crystal, system, functional, remark, result
"Si(111), with one H on each top Si atom", "etch step (*Si)GeH(OH)2 + HCl(g) → *SiH + GeHCl(OH)2(g) (HCl breaking the last Ge-Si back bond), 1.15 nm² cell", r2SCAN+rVV10, this method missed its lab check on barriers, Ea (from the adsorbed state) 1.55 eV; transition-state energy minus the sum of the isolated reactant energies 1.14 eV; ΔE‡_rev (adsorbed products → TS) 1.68 eV
amorphous Al2O3 with 7.2 OH per nm², "reaction C5H10F3OSi* + H* → C5H11F3OSi at a full inhibitor layer of (dimethylamino)dimethyl(3,3,3-trifluoropropyl)silane (bound by SiMe2(C2H4CF3)(NMe2) + H* → SiC5H10F3* + C2H7N; 1.8 per nm²), 1.11 nm² cell", optB88-vdW//r2SCAN+rVV10, r2SCAN+rVV10 missed its lab check on layers' densities and losses; one patch of a glass that a learned potential made; the slab has a lower form, "kinetic barrier 1.29 eV; energy of reaction to the adsorbed products 1.24 eV; reaction energy ΔE, products fully separated 2.81 eV; energy required to desorb the gaseous product 1.57 eV"
Ge(001) 2×1 surface without co-adsorbates, "reaction SiH2Cl* → SiH2* + Cl* (decomposition of an adsorbed fragment; the group's Cl moves to a surface Ge atom that is bonded to its site, and its Si atom bonds to a surface Ge atom that is bonded to its site) at neighbouring atoms of two dimers in one row (Ge-SiH2Cl and Ge-Cl), in-plane supercell area 2.56 nm²", r2SCAN+rVV10, this method missed its lab check on barriers, activation energy barrier (Ea) 0.70 eV; activation energy for the back reaction 0.49 eV
amorphous SiO2 film surface with an areal OH density of 4.1/nm², "reaction O-H* + MoOCl4 → O-MoOCl3* + HCl at a full inhibitor layer of bis(dimethylamino)dimethylsilane (bound by SiMe2(NMe2)2 + H* → SiC4H12N* + C2H7N; 2.1 per nm²), less one molecule per cell,, in-plane cell area 1.45 nm²", rev-vdW-DF2//r2SCAN+rVV10, "not checked against measurements; one patch of a glass that a learned potential made; the adsorbed precursor is ionized, so this holds only at about one per cell; the reference layer relaxed to a lower form; the slab has a lower form", activation barrier relative to the adsorbed state 0.99 eV
β-Si3N4(0001) with 6.0 NH2 and 6.0 NH per nm², "etch step (*N)2(*NH)SnF + H2O(g) → (*N)2SnF(OH)···*NH2 (H2O adding across the Sn-N back bond (to *NH); Sn in place of the reacting Si atom), 1.50 nm² cell", HSE06-D3(BJ)//r2SCAN+rVV10 with a CCSD(T) cluster correction, r2SCAN+rVV10 missed its lab check on barriers, Ea (from the adsorbed state) 0.71 eV; transition-state energy minus the sum of the isolated reactant energies 0.31 eV; energy barrier for the reverse reaction 1.05 eV; ΔE‡_overall (maximum of Ej − Ei with state j after state i) 0.71 eV
amorphous HfO2 film surface with an areal OH density of 6.7/nm², "reaction AsH3 → AsH2* + H* (with the H going to the surface's O), in-plane cell area 1.19 nm²", rev-vdW-DF2//r2SCAN+rVV10, r2SCAN+rVV10 missed its lab check on barriers; one patch of a glass that a learned potential made; other bonds change too, "activation barrier relative to the adsorbed state 0.79 eV; transition-state level, with the zero of energy at the separated reactants 0.36 eV"
Cu2O(100) with 5.6 bridging OH per nm² (a model of copper's native oxide), "reaction O-H* + AlMe2(OiPr) → O-AlMe(OiPr)* + CH4 (AlMe2(OiPr) = isopropoxodimethylaluminium), 1.43 nm² cell", optB88-vdW//r2SCAN+rVV10, r2SCAN+rVV10 missed its lab check on barriers; includes a rearrangement of the surface, activation barrier relative to the adsorbed state 0.66 eV
"Si0.5Ge0.5(100)-(2×1), with one F on each dimer atom", "etch step (*Si)2GeF2 + HF(g) → (*Si)GeF3 + *SiH (HF breaking the Ge-Si back bond; once the site has reacted with 1 F2), at a site where one Ge atom starts bonded to F at 1.72, F at 1.77, Si at 2.39, Si at 2.40 Å, 1.22 nm² cell", rev-vdW-DF2//r2SCAN+rVV10, r2SCAN+rVV10 missed its lab check on barriers; one random arrangement of the alloy, "Ea from the adsorbed state 1.86 eV; relative energy of the transition state, with the separated reactants as zero 1.41 eV; energy barrier for the back reaction 1.59 eV"
(110) surface of molybdenum carrying 5.4 Cl per nm² on the terrace, "etch step *MoCl3 + *Cl → MoCl4(g) (the Mo is an adatom, and takes Cl from the terrace), 1.12 nm² slab cell", RPBE//r2SCAN+rVV10, not checked against measurements; a structure isn't fully relaxed; its electronic state is in doubt, "forward activation energy 0.22 eV; barrier for the reverse step, starting from the adsorbed products 0.55 eV"
pristine Ru(0001) surface, "reaction F* + H* → HF (ligand's removal by adsorbed hydrogen; following HF → F* + H*), in-plane supercell area 1.01 nm²", r2SCAN+rVV10, not checked against measurements, activation energy barrier (Ea) 1.30 eV; ΔE‡_rev (adsorbed products) 0.38 eV
five-coordinate site of α-AlF3(01-12), "ligand transfer F* + Al(CH3)3 → CH3* + AlF(CH3)2, which hands CH3 to a top Al atom (originally bonded to 5 F), 1.92 nm² slab cell", rev-vdW-DF2//r2SCAN+rVV10, r2SCAN+rVV10 missed its lab check on barriers; a lower path may exist; no saddle was found, Ea from the adsorbed state 2.26 eV
NiCl2(10-14), "ligand transfer Cl* + HI → I* + HCl, which hands I to a top Ni atom (originally bonded to 5 Cl), 1.44 nm² cell", r2SCAN+rVV10, this method missed its lab check on barriers; the saddle may be that of another motion, "Ea from the adsorbed state 1.06 eV; relative energy of the transition state, with the separated reactants as zero 0.63 eV; barrier for the reverse step, starting from the adsorbed products 1.02 eV"
hydrogenated amorphous silicon (a-Si:H) containing 10% hydrogen (H12Si108 supercell), "reaction Si-Si + NH3 → Si-NH2 + H-Si of one molecule with one Si-Si bond, site-averaged over 3 representative bonds", PBE0-D3(BJ) on r2SCAN+rVV10 geometries, "barely checked against measurements; a learned potential made the glass; probably about 0.2 eV too low, to judge by coupled cluster on molecules; many such bonds gave no path; at some sites a higher saddle may lie on the way; at some sites it includes the molecule's move from another atom, where it may react more easily", ΔE‡ relative to the molecule's lowest minimum beside the bond 2.59 eV
"fluorinated ZnO(10-10) in the wurtzite structure, 11.9×10¹⁴ F/cm²", "ligand transfer F* + Ga(CH3)3 → CH3* + GaF(CH3)2, which hands CH3 to a top Zn atom (originally bonded to 4 F and 1 O), 1.34 nm² slab cell", r2SCAN+rVV10, "this method missed its lab check on barriers; a higher saddle may lie on the way; a lower path may exist; the barrier may be largely the molecule's release from another site; the surface is metastable, as it has a lower form", "Ea from the adsorbed state 0.28 eV; relative energy of the transition state, with the separated reactants as zero -0.63 eV; barrier for the reverse step, starting from the adsorbed products 0.66 eV; maximum energy climb along the path through desorption, from any state to a later one 1.52 eV"
Cl-passivated Si(001)-(2×1) with +3.0% biaxial in-plane strain, "reaction C (second layer) + Si (top layer) → C (top layer) + Si (second layer) (direct exchange between the top two layers; the two bonded atoms swap places directly, with no adatom or vacancy to help), in-plane supercell area 2.51 nm²", rev-vdW-DF2//r2SCAN+rVV10, not checked against measurements, "activation energy barrier (Ea) 2.40 eV; Ea,rev (from an intermediate) 1.34 eV"
otherwise adsorbate-free AlN(10-10) surface, "reaction H* + H* → H2(g) (recombinative desorption) at two bonded surface atoms (Al-H and N-H), in-plane supercell area 1.23 nm²", RPBE//r2SCAN+rVV10, r2SCAN+rVV10 missed its lab check on barriers, activation energy barrier (Ea) 1.82 eV; ΔE‡_rev (adsorbed products) 0.46 eV